Computed values

When Hf3AlAs in Cmcm is calculated with DFT-r2SCAN, the ΔH_f is -0.51 eV/atom. We ran DFT-PBEsol on MgGe2 in P6/mmm and found that its ΔH_f is 0.01 eV/atom. We ran SevenNet-l3i5 (machine-learned potential) on LiFe3C in Pm-3m and found that its ΔH_f is 0.07 eV/atom. When CoNiIr in P3m1 is calculated with DFT-r2SCAN (remark: doubtful: it includes the strain energy of another functional's geometry), the ΔH_f is 0.06 eV/atom. We ran r2SCAN+rVV10 on YRh2Zn3 in P6/mmm and found that its ΔH_f is -0.58 eV/atom. We ran DFT-HSE06 on BaRu2SiP in I4mm (remark: doubtful: it includes the strain energy of another functional's geometry) and found that its ΔH_f is -0.92 eV/atom. We ran DFT (LDA) on ZrPd2O6 in P-31m and found that its ΔH_f is -1.74 eV/atom. We ran PET-OMat-S (machine-learned potential) on IrAg2CuAl4 in P3m1 and found that its ΔH_f is -0.28 eV/atom.